Crystal	Symmetry	Case	Functional	Remark	Result
ordered In0.25Al0.75P	P-43m	W_i, an ordered alloy	r2SCAN	the spin is unsure; a lower state may be missing	unpaired-spin count for q = +3 3; unpaired-spin count for q = +2 2; unpaired-spin count for q = +1 1; unpaired-spin count for q = 0 0.0; W local moment for q = +3 (PAW sphere) 2.04 μB; W local moment for q = +2 (PAW sphere) 1.36 μB
hexagonal indium(III) nitride	-	Ca_In	r2SCAN	-	unpaired-spin count for q = 0 1; unpaired-spin count for q = -1 0.0
diamond cubic silicon	Fd-3m	Zn_Si	r2SCAN	the spin is unsure	unpaired-spin count for q = -1 1; unpaired-spin count for q = -2 0.0; Zn local moment for q = 0 (PAW sphere) 0.17 μB; Zn local moment for q = -1 (PAW sphere) 0.08 μB
ordered Mg0.5Zn0.5Se	P-4m2	Sc_Zn, an ordered alloy	r2SCAN+rVV10	-	unpaired-spin count for q = +1 0.0; unpaired-spin count for q = 0 1
orthorhombic tantalum(V) nitride	-	Re_Ta, on the 8f site with 6 N neighbours at a mean 2.09 Å	r2SCAN	the spin is unsure	unpaired-spin count for q = +2 0.0; unpaired-spin count for q = +1 1; unpaired-spin count for q = 0 2; Re local moment for q = +1 (PAW sphere) 0.71 μB; Re local moment for q = 0 (PAW sphere) 1.37 μB
galena (lead sulphide)	-	Mn_i	r2SCAN+rVV10	a lower state may be missing	unpaired-spin count for q = +2 5; Mn local moment for q = +2 (PAW sphere) 4.15 μB
cubic calcium fluoride	-	Br_F	r2SCAN	-	unpaired-spin count for q = +2 0.0; unpaired-spin count for q = +1 1; unpaired-spin count for q = 0 0.0; unpaired-spin count for q = -1 1; Br local moment for q = +1 (PAW sphere) 0.50 μB; Br local moment for q = -1 (PAW sphere) 0.00 μB
GaAl3P4	P-43m	C on Al's site, an ordered alloy	r2SCAN	-	unpaired-spin count for q = +1 0.0; unpaired-spin count for q = 0 1; unpaired-spin count for q = -1 0.0; C local moment for q = 0 (PAW sphere) 0.30 μB
Si2CN4 (silicon carbodiimide nitride)	Aea2	Pb_C	r2SCAN	the spin is unsure	unpaired-spin count for q = +1 1; unpaired-spin count for q = 0 0.0; unpaired-spin count for q = -1 1; unpaired-spin count for q = -2 0.0; unpaired-spin count for q = -3 1; Pb local moment for q = +1 (PAW sphere) 0.08 μB
ZrO2 (zirconium oxide)	Pca21	Cl_i	r2SCAN	the spin is unsure; a lower state may be missing	unpaired-spin count for q = -4 1; Cl local moment for q = -4 (PAW sphere) 0.00 μB
tetragonal PbTiO3	P4mm	Ni on Ti's site	r2SCAN	-	unpaired-spin count for q = +1 1; unpaired-spin count for q = -2 2; Ni local moment for q = +1 (PAW sphere) 0.87 μB; Ni local moment for q = -2 (PAW sphere) 1.64 μB
zinc-blende ZnS	F-43m	Sb_Zn	r2SCAN	-	unpaired-spin count for q = +3 0.0; unpaired-spin count for q = +2 1; unpaired-spin count for q = +1 0.0; unpaired-spin count for q = 0 1; unpaired-spin count for q = -1 0.0; Sb local moment for q = +2 (PAW sphere) 0.12 μB
wurtzite cadmium selenide	P63mc	Pd_Cd	r2SCAN+rVV10	the spin is unsure	unpaired-spin count for q = 0 2; unpaired-spin count for q = -1 1; Pd local moment for q = 0 (PAW sphere) 0.92 μB; Pd local moment for q = -1 (PAW sphere) 0.59 μB
zinc-blende boron phosphide	F-43m	Br_P	r2SCAN	-	unpaired-spin count for q = +2 0.0; unpaired-spin count for q = +1 1; unpaired-spin count for q = 0 0.0; Br local moment for q = +1 (PAW sphere) 0.04 μB
Al4Sb3As	P-43m	Pd on Al's site, an ordered alloy	r2SCAN+rVV10	the spin is unsure	unpaired-spin count for q = +1 0.0; unpaired-spin count for q = 0 1; unpaired-spin count for q = -2 1; Pd local moment for q = 0 (PAW sphere) 0.25 μB; Pd local moment for q = -2 (PAW sphere) 0.30 μB
cubic strontium titanium oxide	Pm-3m	Re_Ti	r2SCAN	the spin is unsure	unpaired-spin count for q = +3 0.0; unpaired-spin count for q = +2 1; unpaired-spin count for q = +1 2; unpaired-spin count for q = 0 3; unpaired-spin count for q = -3 0.0; Re local moment for q = +2 (PAW sphere) 0.69 μB